DFT results

Within MACE-MPA-0+D3(BJ) (machine-learned potential), InGa2TeSSe (Cm) is found to have a shear modulus (Hill average) of 13.83 GPa, a Young's modulus (Hill average) of 35.49 GPa, a highest zone-centre vibration of the computed cell of 307.9 cm⁻¹, an energy of mixing from InGa2Te2Se and InGa2S2Se in the Cm structure of 5.156 meV/atom and a Poisson's ratio (Hill average) of 0.283.

WTa2Si6 (#21) was studied in PBEsol+SOC, where its density of states within about 0.2 eV of the Fermi level equals 0.281 states/eV per atom.

ZnK3F6 (#2) (+3% biaxial strain parallel to (001), zero out-of-plane strain) was studied in DFT-r2SCAN, where its energy relative to the unstrained cell equals 6.867 meV/atom and its mean in-plane stress, positive in tension equals 2.043 GPa.

Within DSH, PbBrI (#11) (+1% (100) biaxial strain) is found to have a computed band gap of 3.81 eV.

Within PET-OMAD-S (machine-learned potential), Ga5AsSb4 (Cm) is found to have a volume of 27.3 Å³/atom.

Within rSCAN, Ga4Mn (#229) is found to have a net magnetic moment of 0.00 μB/atom.

Within vdW-DF-cx, CuBaGe3 (#42) is found to have a computed band gap of 0.00 eV.

PdSe2F (#20) (+3% [100] uniaxial strain) was studied in MACE-MPA-0 (machine-learned potential), where its volume equals 20.2 Å³/atom.

L21 Ru2MnSb was studied in optB86b-vdW+SOC, where its net magnetic moment equals 1.01 μB/atom.

Zn2HgMgTe4 (#156) was studied in DFT-r2SCAN, where its formation energy equals -0.57 eV/atom.

Within HISS, SnCuRhHf (#216) (remark: without LO-TO splitting) is found to have a highest zone-center phonon frequency of 173 cm-1.

Within DFT (LDA), ZnHg3S2Te2 (#25) (+2.4% (001) biaxial strain) is found to have a volume of 27.7 Å³/atom.

α-quartz germania (strained +6.75% in shear between [1-100] and [11-20]) was studied in DFT-r2SCAN, where its computed band gap equals 4.14 eV. Measurements on unstrained GeO2 (hexagonal, quartz type, P3121) find a band gap of 6.6 eV.

Heusler AlCo2Nb (strained +1.5% in shear between [001] and [110]) was studied in DFT (LDA), where its computed band gap equals 0.00 eV.

In4AgNi (#123) was studied in PET-OMat-S (machine-learned potential) (remark: without LO-TO splitting), where its highest zone-center phonon frequency equals 172 cm-1.

SrLaAuSTe2 (Cmcm) (-0.8% biaxial strain in the (001) plane) was studied in DFT-PBEsol (remark: doubtful), where its mean electronic relative permittivity equals 10.43 and its long-wavelength refractive index (mean over directions) equals 3.230.

Within DFT-r2SCAN, MgPb2ZnTe4 (R3m) is found to have a mean electron effective mass of 0.51 m_e.

CaMg2BN3 (#194) was studied in DFT-HSE06, where its lowest optical phonon at the zone centre (negative if imaginary) equals 48.17 cm⁻¹.

PbSiGe2 (#12) was studied in r²SCAN+rVV10, where its volume equals 25.8 Å³/atom.

Cd4MgS2Se3 (#44) (-3% (001) biaxial strain) was studied in DFT-PBEsol (remark: doubtful), where its static dielectric constant equals 9.7.

Within PBEsol+SOC, L10 IrTa (remark: doubtful: it includes the strain energy of another functional's geometry) is found to have a formation energy of -0.59 eV/atom.

Within DFT-r2SCAN, Sc2MgGeO6 (#146) (using the MgSc2SnO6 cell parameters) is found to have a computed band gap of 4.46 eV.

GaNi2Cd (#123) was studied in WC, where its formation energy equals -0.24 eV/atom.

Cd5SSe3Te (#160) (at 2 GPa) was studied in DFT-HSE06, where its change in volume equals -3.692 %.

Within DFT-PBEsol, In2HgCu2Se3S2 (#8) is found to have a transverse speed of sound in a polycrystal of 1.889 km/s and an elastic Debye temperature of 220.7 K.

Ag2GeSeTe (#11) was studied in DFT-r2SCAN, where its mean distance from the Ag site to its first shell of neighbours equals 2.866 Å.

Hf2SrRa2O7 (#139) was studied in PET-MAD-S 1.6 (machine-learned potential), where its lowest optical phonon at the zone centre (negative if imaginary) equals 32.16 cm⁻¹.

Within LDA (VWN), PtTiNbSe6 (#156) is found to have a density of states within about 0.2 eV of the Fermi level of 0.403 states/eV per atom.

R-niobium(V) oxide (#12) (+1% [010] uniaxial strain) was studied in TM, where its energy relative to the unstrained cell equals 0.842 meV/atom and its uniaxial stress, positive in tension equals 2.111 GPa.

BFCl2 (#63) (at 1.5 GPa) was studied in rVV10, where its computed smallest direct gap equals 4.894 eV.

Ti2Se (#194) (using the Ti2Te cell parameters) was studied in DFT (LDA), where its density of states within about 0.2 eV of the Fermi level equals 0.782 states/eV per atom.

Cu2LiSbS4 (#82) was studied in HSE12s, where its volume equals 20.3 Å³/atom.